Simulation summary

Within rVV10, Cu5FBr4 (I4/mmm) (at 3 GPa) is found to have a mean density of states in a window of roughly ±0.2 eV centred on EF of 0.094 states/eV per atom.

V2WMoS8 (P-6m2, no. 187) (biaxially strained by +1.5% in the (0001) plane) was studied in DFT (LDA), where its net spin moment equals 0.00 μB per atom.

Nb4MnAs (P4/mcc, no. 124) was studied in DFT-PBE, where its calculated band gap on the k-point mesh, which may exceed the true gap (0 if below 0.1 eV) equals 0.00 eV.

KBiTi2O6 (P4/mmm) (at 2.5 GPa) was studied in DFT-r2SCAN (remark: doubtful), where its harmonic average of the effective mass of holes over crystal directions equals 1.518 m_e.

Within DFT-PBE, Cu2InAlO4 (P-3m1, no. 164) (-1.5% uniaxial deformation along [0001]) is found to have a mean transverse normal strain of 0.578 %.

Ti5V2C2N5 (R3m, no. 160) was studied in PET-OMAD-S (machine-learned potential), where its GH equals 167.1 GPa, its modulus of elasticity (Hill average) equals 416.9 GPa, its second-order elastic constant C11 equals 491.0 GPa, its second-order elastic constant C12 equals 159.7 GPa, its second-order elastic constant C13 equals 182.4 GPa and its second-order elastic constant C33 equals 446.1 GPa.

MgZrO3 (P4mm, no. 99) was studied in B3LYP, where its calculated minimum direct energy gap equals 4.656 eV.

HScO2 (Pnma, no. 62) (in the HFeO2 lattice) was studied in DFT (LDA), where its calculated minimum direct energy gap equals 4.654 eV.

Within WC, MoGeSi (I4mm, no. 107) is found to have a mean density of states in a window of roughly ±0.2 eV centred on EF of 0.127 states/eV per atom.

Within DFT (LDA), AuO2 (Fm-3m) (remark: doubtful: it includes the strain energy of another functional's geometry) is found to have an E − E(Fd-3m) of 96.75 meV atom⁻¹.

SnMoSe4 (Pmma) (at 2 GPa) was studied in rVV10 (remark: doubtful), where its mean density of states in a window of roughly ±0.4 eV centred on EF equals 0.412 states/eV per atom.

Sr3ReH7 (P63/mmc) was studied in DFT-r2SCAN, where its calculated minimum direct energy gap equals 1.108 eV.

NaAgLi2H8N4 (C2, no. 5) (+2.4% uniaxial deformation along [001]) was studied in DFT-PBEsol (remark: doubtful), where its harmonic average of the effective mass of holes over crystal directions equals 1.701 m_e.

Mo4HgPb (C2/m, no. 12) was studied in DFT-PBE (remark: doubtful: it includes the strain energy of another functional's geometry), where its enthalpy of formation equals 0.47 eV per atom.

CdZnSi2O6 (R3, no. 146) (+2% uniaxial deformation along [1-100]) was studied in DFT-PBE, where its me* equals 0.31 m_e.

Within vdW-DF-cx, Au4Ag5In3 (P3m1, no. 156) is found to have an atomic volume of 18.4 Å3/atom.